Calculated properties

| Formula | Symmetry | System | Functional | Remark | γ_surf [J m-2] |
|---|---|---|---|---|---|
| NbW6Mo5 | Immm | (001) surface, 6.7 Å film | BEEF-vdW | doubtful: it includes the strain energy of another functional's geometry | 3.29 |
| Ir6Hf5Mg(001) slab | Immm, no. 71 | 19.6 Å film | HSEsol | doubtful: it includes the strain energy of another functional's geometry | 2.42 |
| CsCaMnCl6 | C2 | (100) surface, 10.4 Å film | r2SCAN+rVV10 | doubtful: it includes the strain energy of another functional's geometry | 0.23 |
| TiZr2Si2(100) slab | P4/mbm, no. 127 | 13.6 Å film | HISS | doubtful: it includes the strain energy of another functional's geometry | 2.58 |
| BiGaPt2Zr2(110) slab | I-42d, no. 122 | 8.9 Å film | GGA-PBEsol | - | 1.70 |
| TiW | Cmme | (010) surface, 6.8 Å film | PET-OMat-S (machine-learned potential) | - | 2.31 |
| GdLiO2(100) slab | Pnma, no. 62 | 11.3 Å film | PBEsol+SOC | - | 1.18 |
| InAuMgCa(110) slab | Cmc21, no. 36 | 8.2 Å film | TM | doubtful: it includes the strain energy of another functional's geometry | 1.16 |
| Mg4Sc3Ag | P4/mmm | (110) surface, 7.4 Å film | r2SCAN+SOC | doubtful: it includes the strain energy of another functional's geometry | 1.10 |
| ScAsTe(010) slab | Pnma, no. 62 | 7.8 Å film | r2SCAN+SOC | doubtful: it includes the strain energy of another functional's geometry | 0.86 |
| Ga3NAsSb(100) slab | Imm2, no. 44 | 5.6 Å film | r2SCAN+SOC | doubtful: it includes the strain energy of another functional's geometry | 0.57 |
| MgZrN2 | I41/amd | (110) surface, 4.7 Å film | HSE06 hybrid DFT | - | 3.08 |
| K3Sb2 | C2/c | (110) surface, 19.3 Å film | vdW-DF-cx | doubtful: it includes the strain energy of another functional's geometry | 0.32 |
| Ni3RhSi2(010) slab | Pmc21, no. 26 | 20.7 Å film | DFT-LDA | doubtful: it includes the strain energy of another functional's geometry | 2.74 |
| Zr2TiO6 | P42/mnm | (101) surface, 8.5 Å film | GGA-PBEsol | - | 1.02 |
| RhMg2Si(10-10) slab | P63/mmc, no. 194 | 7.2 Å film | HSE06 hybrid DFT | doubtful: it includes the strain energy of another functional's geometry | 1.69 |
| Zr2CoSi2 | C2/m | (010) surface, 7.7 Å film | GGA-PBEsol | - | 2.64 |
| Ga2V3TaC2(11-20) slab | P3m1, no. 156 | 5.9 Å film | r2SCAN+D3(BJ)-ATM | doubtful: it includes the strain energy of another functional's geometry | 2.96 |
| Hf5C4N(100) slab | C2/m, no. 12 | 14.1 Å film | GAM | doubtful: it includes the strain energy of another functional's geometry | 3.72 |
| YZrP2 | R-3m | (10-10) surface, 6.6 Å film | HSE06 hybrid DFT | doubtful: it includes the strain energy of another functional's geometry | 2.00 |
| Ag8As(100) slab | I4/mmm, no. 139 | 13.0 Å film | r2SCAN+SOC | doubtful: it includes the strain energy of another functional's geometry | 1.01 |
| InLiF3(010) slab | P-1, no. 2 | 9.5 Å film | HISS+SOC | doubtful: it includes the strain energy of another functional's geometry | 1.13 |
| KNa2 | P63/mmc | (10-10) surface, 19.0 Å film | HSE06 hybrid DFT | doubtful: it includes the strain energy of another functional's geometry | 0.16 |
| Pt2IrMo3(100) slab | P2/m, no. 10 | 9.7 Å film | PET-OMAD-S (machine-learned potential) | - | 2.41 |